reaction SiCH3* + H* → CH4* + Si* on Si/Ti-terminated C54-TiSi2(131) (axes a < b < c) by optB88-vdW//rev-vdW-DF2 (remark: the same calculation in rev-vdW-DF2 missed its lab check) -> activation barrier with respect to the separately adsorbed reactants 2.23 eV
Al(CH3)3* + RuF5* → Al(CH3)3F* + RuF4* step on the (110) surface of RuAl with mixed Al/Ru termination by r2SCAN+rVV10//rev-vdW-DF2 (remark: the same calculation in rev-vdW-DF2 missed its lab check; only an estimate, as no saddle converged; the slab's lower magnetic state isn't used) -> activation barrier with respect to the separately adsorbed reactants 0.77 eV
reaction HfCp2Cl2* + H* → HfCpCl2* + CpH* on Si-terminated HfSi(210) (axes b < c < a) by r2SCAN+rVV10//rev-vdW-DF2 (remark: the same calculation in rev-vdW-DF2 missed its lab check; the path may rise further; a lower path, on which other bonds change too, may exist; only an estimate, as no saddle converged) -> activation barrier with respect to the separately adsorbed reactants 1.57 eV
the reaction MoO2Br2* + Al* → MoO2Br* + AlBr* on Mo(110) precovered with 14.3 Al per nm², 1.12 nm² cell by r2SCAN+rVV10//rev-vdW-DF2 (remark: the same calculation in rev-vdW-DF2 missed its lab check on clean surfaces' barriers; an adsorbed state may be short-lived; it may split as it lands) -> activation barrier with respect to the separately adsorbed reactants 1.07 eV
reaction CCH2CHCCCHCHC* + O* → CCHCHCCCHCHC* + OH* on the Ir(100) surface by RPBE//rev-vdW-DF2 (remark: a much lower path may exist) -> activation barrier with respect to the separately adsorbed reactants 1.14 eV
surface reaction Pt(CH2CHCH2)(ads) + H(ads) → Pt(ads) + CH3CHCH2(ads) on Pt(111) by optB88-vdW//rev-vdW-DF2 (remark: the same calculation in rev-vdW-DF2 missed its lab check; the saddle is only one stage's, and another may be higher; DFT didn't follow the whole path) -> activation barrier with respect to the separately adsorbed reactants 0.91 eV
the reaction CCCHCHO* + O* → CCCHCO* + OH* on Rh(100) by r2SCAN+rVV10//rev-vdW-DF2 (remark: the same calculation in rev-vdW-DF2 missed its lab check) -> activation barrier with respect to the separately adsorbed reactants 1.59 eV
RuCl4* + Zn* → RuCl3* + ZnCl* on Ru(0001) (15.7 Zn/nm² precoverage), 1.02 nm² cell by optB88-vdW//rev-vdW-DF2 (remark: the same calculation in rev-vdW-DF2 missed its lab check on clean surfaces' barriers; the path's real top is probably higher; the barrier may be too low, as DFT didn't follow the whole path; only an estimate, as no saddle converged) -> activation barrier with respect to the separately adsorbed reactants 0.29 eV
reaction ZrCp2Cl2* + Al(CH3)3* → ZrCp2Cl* + Al(CH3)3Cl* on Al-terminated D023-ZrAl3(110) by RPBE//rev-vdW-DF2 (remark: the path may rise further; only an estimate, as no saddle converged) -> activation barrier with respect to the separately adsorbed reactants 0.80 eV